Au [Fm3̄m], Ti substitutional (TiAu) by PBEsol on r²SCAN geometries (remark: not checked against measurements; a moment differs between the k-meshes) -> E_sol(Ti) vs. bulk Ti -1.35 eV
glassy GeSe₂, reaction Ge-Se + HCl → Ge-Cl + H-Se of one molecule with one Ge-Se bond, at one 2.36 Å bond picked as typical, with the attacked Ge bonded to 4 Se, and the leaving Se to 2 Ge at an angle of 102° to the bond by transition-state theory on r²SCAN+rVV10 (remark: not checked against measurements; a learned potential made the glass; no tunnelling or back reaction) -> log10 prefactor (s⁻¹, incl. ZPE term, 900 °C) 13.2
the reaction AlH3Cl* + RuCl3* → RuHCl3* + AlH2Cl* on Al/Ru-terminated RuAl(110) by RPBE//rev-vdW-DF2 (remark: this method puts whole depositions too far uphill) -> reaction energy at infinite separation of the adsorbed species -1.34 eV
an N vacancy with added H near the interface of Al2SiO5 on GaN(0001), 0.8 Å into the GaN from interface 2, the N face, (000-1), of GaN against Al2SiO5 by HISS (remark: one site in one model; the passivant doesn't stay bonded at the defect; includes a wider rearrangement of the stack; its depth differs with its charge; the same calculation in HSE06 missed its lab check) -> +4/+2 CTL relative to the GaN VBM 0.93 eV, +2/0 CTL relative to the GaN VBM 2.80 eV
α-CaF₂, H interstitial defect (Hᵢ), net spin 1 μB at charge 0 and 0 μB at charge -1 by DFT-HSE06 (remark: one charge is never the lowest (negative U); such barriers missed their lab check, and real ones can be far lower) -> electron capture barrier E_b (classical, CCD, initial charge state q = 0) 0.34 eV, electron capture barrier from Marcus theory (initial charge state 0) 0.31 eV, classical barrier for hole capture at charge state -1 (configuration-coordinate diagram) 1.56 eV, Marcus barrier for valence-band hole capture by the -1 charge state 1.49 eV
(0001) surface of α-Al₂O₃, hydroxylated with 15.3 bridging OH per nm², reaction O-ZnEt* + H2O → O-Zn(OH)* + C2H6 (co-reactant's ligand exchange; following O-H* + ZnEt2 → O-ZnEt* + C2H6; the grafted Zn is bonded to one O and two OH of the surface), 1.37 nm² cell by r²SCAN+rVV10 (remark: this method missed its lab check on barriers; the reference surface relaxed to a lower form) -> activation energy from the adsorbed state 1.34 eV, TS energy relative to isolated reactants 0.67 eV, E(TS) − E(adsorbed products) 1.53 eV
bromellite (BeO), B-on-Be substitution (BBe), net spin 0 μB at charge +1 and 1 μB at charge 0 by DD-r²SCAN (remark: one charge is never the lowest (negative U); one vibration describes it poorly; such values missed their lab check) -> Huang-Rhys parameter for charge state +1, from the relaxed geometry of charge state 0 36, accepting-mode phonon energy ħΩ for charge state +1, along the +1/0 configuration coordinate 110 meV, accepting-mode phonon energy ħΩ for charge state 0, along the +1/0 configuration coordinate 76 meV, spectral width of the emission at T = 0 K (h⁺ capture, initial q = 0) 1.00 eV
a-GaZnO (Ga:Zn = 2:1), Zn atom (bonded to 3 O; 3.02 Å from the defect) at an O vacancy (charge +2; the missing O was bonded to 2 Ga and 1 Zn; nearest metals Zn at 2.6 Å, Zn at 3.0 Å, Ga at 3.1 Å, Ga at 3.2 Å and Ga at 3.6 Å) by DFT-r2SCAN (remark: such values missed their lab check; a learned potential made the glass) -> ⁶⁷Zn C_Q 54.3 MHz, electric field gradient asymmetry parameter 0.38
H-covered Ge(001)-2×1, reaction AsH3(g) + H* → AsH2* + H2(g) (exchange with a surface group; the two bonds swap partners) at a surface Ge atom, 2.56 nm² cell by transition-state theory on ωB97M-V//r²SCAN+rVV10 with a CCSD(T) cluster correction (remark: not checked against measurements) -> log₁₀ of the rate of crossing the barrier from the gas, per free site, in s⁻¹, at p = 1 Torr and T = 300 °C -14.8, log₁₀ of the rate of crossing the barrier from the gas, per free site, in s⁻¹, at p = 1 Torr and T = 400 °C -12.1, log₁₀ of the rate of crossing the barrier from the gas, per free site, in s⁻¹, at p = 1 Torr and T = 500 °C -10.1, log₁₀ of the first-order rate constant for reaction from the adsorbed state, in s⁻¹, at 300 °C -7.2, log₁₀ of the first-order rate constant for reaction from the adsorbed state, in s⁻¹, at 400 °C -4.3, log₁₀ of the first-order rate constant for reaction from the adsorbed state, in s⁻¹, at 500 °C -2.2
amorphous La2Si2O7, reaction Si-O + HBr → Si-Br + H-O of one molecule with one Si-O bond, at one 1.7 Å bond picked for a low product, with the attacked Si bonded to 4 O, and the leaving O to 2 Si at an angle of 140° to the bond by r²SCAN on r²SCAN+rVV10 geometries (remark: the same calculation in r2SCAN+rVV10 missed its lab check on reaction energies; a learned potential made the glass; other bonds change too; the search is unsure in glasses with a metal; the molecule splits at another bond first) -> net reaction energy E_rxn (reference: molecule in vacuum and empty glass matrix, negative values favorable) -0.15 eV
amorphous In-Ga-Zn-O (In:Ga:Zn = 3:2:1), O atom (bonded to 1 In, 1 Ga and 1 Zn at 1.85 to 2.16 Å), defect-free, quenched sample 5 by r²SCAN with semicore states (remark: such values missed their lab check; a learned potential made the glass) -> electric quadrupole coupling constant C_Q of the O-17 nucleus 4.46 MHz
Si vacancy with added 3 H near the interface of nitrided SiO2 on 4H-SiC(11-20), 2.2 Å into the 4H-SiC from interface 1 by DFT-HSE06 (remark: one site in one model; the defect moves or rebonds away from this site; its depth differs with its charge) -> net spin moment of the cell at charge +2 1 Bohr magnetons, largest local magnetic moment by Hirshfeld analysis, on C, charge state +2 0.50 Bohr magnetons